Computed values

When W on Si's site in 3C-SiC (F-43m) (in its lowest form at each charge) is calculated with DD-r²SCAN (remark: not checked against measurements), the lowest principal value of the elastic dipole (positive if it expands the crystal) (charge +1, Fermi level at the valence band top) is 8.5 eV, the middle principal value of the elastic dipole (positive if it expands the crystal) (charge +1, Fermi level at the valence band top) is 8.5 eV and the highest principal value of the elastic dipole (positive if it expands the crystal) (charge +1, Fermi level at the valence band top) is 12.0 eV.
We ran HSE06 on the Ge–H complex (Ge_Al–H_i) in wurtzite aluminum nitride (lowest-energy configuration for each charge state) (remark: not checked against measurements) and found that its lowest principal value of the elastic dipole (positive if it expands the crystal) (charge 0) is 2.7 eV, its middle principal value of the elastic dipole (positive if it expands the crystal) (charge 0) is 3.1 eV and its highest principal value of the elastic dipole (positive if it expands the crystal) (charge 0) is 8.5 eV.
When interstitial Ir in diamond cubic silicon (lowest-energy configuration for each charge state) is calculated with DD-r²SCAN (remark: the spin is unsure), the lowest principal value of the elastic dipole (positive if it expands the crystal) (charge +1, Fermi level at the valence band top) is 3.4 eV, the middle principal value of the elastic dipole (positive if it expands the crystal) (charge +1, Fermi level at the valence band top) is 7.1 eV and the highest principal value of the elastic dipole (positive if it expands the crystal) (charge +1, Fermi level at the valence band top) is 14.8 eV.
When Re incorporated on the Ga sublattice in IGZO (No. 10) (cations ordered, energetically most favourable configuration at each charge) is calculated with HSE06 (remark: the supercell may bias an open shell's anisotropy; not checked against measurements), the lowest principal value of the elastic dipole (positive if it expands the crystal) (charge +2, Fermi level at the valence band top) is 5.3 eV, the middle principal value of the elastic dipole (positive if it expands the crystal) (charge +2, Fermi level at the valence band top) is 8.6 eV and the highest principal value of the elastic dipole (positive if it expands the crystal) (charge +2, Fermi level at the valence band top) is 16.3 eV.
When Si on Hf's site next to interstitial N in monoclinic HfO2 (P21/c) (in its lowest form at each charge) is calculated with DD-r²SCAN (remark: not checked against measurements), the lowest principal value of the elastic dipole (positive if it expands the crystal) (charge +1, Fermi level at the valence band top) is -2.4 eV, the middle principal value of the elastic dipole (positive if it expands the crystal) (charge +1, Fermi level at the valence band top) is 5.6 eV and the highest principal value of the elastic dipole (positive if it expands the crystal) (charge +1, Fermi level at the valence band top) is 10.1 eV.
When Ti incorporated on the Ga sublattice in wurtzite gallium nitride (No. 186) (lowest-energy configuration for each charge state) is calculated with DD-r²SCAN (remark: not checked against measurements), the lowest principal value of the elastic dipole (positive if it expands the crystal) (charge +1, Fermi level at the valence band top) is -0.7 eV, the middle principal value of the elastic dipole (positive if it expands the crystal) (charge +1, Fermi level at the valence band top) is 4.1 eV and the highest principal value of the elastic dipole (positive if it expands the crystal) (charge +1, Fermi level at the valence band top) is 4.1 eV.